Computed values

1. MgNbRuAl (1 1 0) (space group F-43m), 17.7 Å slab: HSE06 (remark: doubtful: it includes the strain energy of another functional's geometry) surface energy per unit area 2.10 J m-2
2. IrRhPd (10-10) (space group P-3m1), 9.4 Å slab: PET-OMAD-S (machine-learned potential) surface energy per unit area 2.40 J m-2